We ran r²SCAN on Pd4Ge (space group Cmmm) and found that its specific surface energy of the easiest face in its most favourable termination is 1.41 J/m^2. When B1 YAs is calculated with r2SCAN+rVV10, the specific surface energy of the easiest face in its most favourable termination is 0.90 J/m^2 and the work function of the most stable termination of the lowest-energy surface is 4.01 eV. We ran r²SCAN on a (213)-oriented surface of T2-Nb5SiB2 and found that its surface formation energy is 2.9 J/m^2. When Cd4Te3Se (space group P-43m) is calculated with HSE06, the calculated electronic band gap is 1.4 eV. We ran r2SCAN+rVV10 on a (110)-oriented surface of ZnBeGe2N4 (space group I-4, #82) (remark: from the mean of two faces 0.6 eV apart) and found that its CBM depth below vacuum (semi-local functional) is 3.44 eV and its semilocal ionization energy is 6.34 eV. We ran r²SCAN on the (110) surface of BaZn12 (space group I4/mmm) (remark: on the BaZn2 side of (110), O nearest to Ba, H to Zn) and found that its r2SCAN activation energy for dissociation of adsorbed H2O is 0.70 eV and its transition-state (TS) energy for H2O splitting at the r2SCAN level is -0.059 eV. When GdFeO3 (space group Pnma) is calculated with r²SCAN (remark: the magnetic order is undecided), the magnetic moment per atom is 0.0 μ_B/atom. Measurements on GdFeO3 (Pnma) find a saturation moment per atom of 0.0098 μB (orthoferrite, in a saturating field, weak ferromagnetic moment of canted antiferromagnet). When Y6Al3O (space group Cmc21, #36) is calculated with r2SCAN+rVV10, the formation energy from the elements is -0.9 eV per atom. We ran r²SCAN on a (113)-oriented surface of NbCuGa (space group Amm2, #38) and found that its surface formation energy is 2.1 J/m^2. When a (010)-oriented surface of Zr2Ir3Si5 (space group Ibam, #72) is calculated with r²SCAN, the work function is 4.3 eV. We ran r2SCAN+rVV10 on CsCl-type ThTe and found that its density is 10.50 g/cm3, its energy above the lowest-energy combination of other phases is -93 meV/atom, its cohesive energy E_c is 5.71 eV per atom and its DOS at E_F is 0.42 per eV per atom. Experiment gives ThTe (Pm-3m) a density of 10.63 g/cm³ (CsCl type, X-ray density). We ran r²SCAN on Lu4SnN3 (space group P63/mmc, #194) and found that its average volume per atom is 16 A^3/atom.